Calculated properties

r2SCAN predicts that rosiaite-type calcium metaantimonate (window: 600 1400) has a position of the strongest Raman peak between 600 and 1400 cm⁻¹ of 664 cm^-1, a Raman scattering efficiency of the strongest peak in the 600–1400 cm⁻¹ range of 273.5 10⁻⁹ per cm and steradian, a total Raman dS/dΩ (non-LO modes, 600–1400 cm⁻¹) of 288.4 10⁻⁹ per cm and steradian, an area of the most intense Raman band in the 600–1400 cm⁻¹ range as a percentage of the full-spectrum area of 83 % and a highest Γ-point phonon frequency without LO–TO splitting of 665 cm^-1.